Computed values

an extra Ta atom in amorphous W50Si20N30, relaxed from the largest voids, mean over sites by PBEsol on r2SCAN geometries (remark: the same calculation in r2SCAN missed its lab check; a learned potential made the glass; other atoms move most in some hops; an estimate, as the glass settled further at some sites; a lower path may be missing; some hops don't start from their lowest state; single hops understate the barrier to diffusion) => solution energy at the easiest hop's saddle (against bulk Ta) 1.46 eV
an extra Si atom in amorphous TaN, relaxed from the largest voids, mean over sites by PBEsol on r2SCAN geometries (remark: the same calculation in r2SCAN missed its lab check; a learned potential made the glass; the glass settled further at some sites; a lower path may be missing; an estimate, as the glass settled further at some sites; single hops understate the barrier to diffusion) => solution energy at the easiest hop's saddle (against bulk Si) 1.95 eV
interstitial Ge in amorphous Ru80P20, relaxed from the largest voids, mean over sites by RPBE on r2SCAN geometries (remark: not checked against measurements; a learned potential made the glass; other atoms move most in some hops) => solution energy at the easiest hop's saddle (against bulk Ge) 1.23 eV
an extra Ni atom in amorphous Ni55W45, relaxed from the largest voids, mean over sites by PBEsol on r2SCAN geometries (remark: not checked against measurements; a learned potential made the glass; a lower path may be missing) => solution energy at the easiest hop's saddle (against bulk Ni) 1.79 eV
interstitial In in amorphous Ni55W45, relaxed from the largest voids, mean over sites by PBEsol on r2SCAN geometries (remark: not checked against measurements; a learned potential made the glass; other atoms move most in some hops; some hops end in hardly any well) => solution energy at the easiest hop's saddle (against bulk In) 2.94 eV
interstitial Na in amorphous Ta36Si14N50, relaxed from the largest voids, mean over sites by RPBE on r2SCAN geometries (remark: the same calculation in r2SCAN missed its lab check; a learned potential made the glass; the glass settled further at some sites; an estimate, as the glass settled further at some sites; other atoms move most in some hops; single hops understate the barrier to diffusion) => solution energy at the easiest hop's saddle (against bulk Na) 2.40 eV
an extra Ta atom in amorphous Ru70Ta30, relaxed from the largest voids, mean over sites by RPBE on r2SCAN geometries (remark: not checked against measurements; a learned potential made the glass; other atoms move most in some hops) => solution energy at the easiest hop's saddle (against bulk Ta) 1.46 eV
interstitial Pt in amorphous Ru50Ti50, relaxed from the largest voids, mean over sites by r²SCAN (remark: not checked against measurements; a learned potential made the glass) => solution energy at the easiest hop's saddle (against bulk Pt) 0.21 eV